Calculated properties

amorphous InGaZnO_x (In/Ga/Zn molar ratio 1/3/2), O atom (bonded to 1 In and 2 Ga; 3.03 Å from the defect) at an O vacancy holding one H (charge -1; as H on metal; the missing O was bonded to 2 In and 1 Ga; nearest metals Ga at 1.8 Å, In at 1.8 Å, In at 2.0 Å, Ga at 3.2 Å and Ga at 3.2 Å) / HSE06 on r2SCAN geometries (remark: such values missed their lab check; a learned potential made the glass; it may ionize in a larger cell; metals trap two of the electrons, and in HSE06 such forms are almost never as stable as charge +1) / oxygen-17 quadrupolar coupling C_Q: 5.72 MHz
Si0.5Ge0.5(100)-(2×1):Cl (1 Cl per dimer atom), reaction Cl* + Si2H6 → SiH3* + SiH3Cl, slab cell with a surface area of 1.22 nm² / rev-vdW-DF2//r2SCAN+rVV10 (remark: r2SCAN+rVV10 missed its lab check on barriers; one random arrangement of the alloy) / ΔE‡ relative to the separated reactants: 1.40 eV
HfCp(NMe2)3 adsorbed on amorphous HfO2 with 6.7 OH per nm², coverage 0.84 per nm², reacted: split into HfC9H17N2 (on O) and C2H7N (with H from the surface, unbound), 1 Hf-N bond opened / rev-vdW-DF2//r2SCAN+rVV10 (remark: not checked against measurements; one small patch, and a learned potential made the glass; other products may be lower) / reactive adsorption energy from the gas (negative if exothermic): -1.77 eV
an isolated pair of neutral Na and K atoms, lowest electronic state found, spin-unrestricted / scalar-relativistic r2SCAN / S² expectation value at an internuclear distance of 0.9 Å: 0.00 / S² expectation value at an internuclear distance of 1 Å: 0.00 / S² expectation value at an internuclear distance of 1.1 Å: 0.00 / S² expectation value at an internuclear distance of 1.2 Å: 0.00 / S² expectation value at an internuclear distance of 1.3 Å: 0.00 / S² expectation value at an internuclear distance of 1.4 Å: 0.00